Simulation summary

According to HSE, CeCl2F6 [Imm2] has a calculated band gap of 2.0 eV.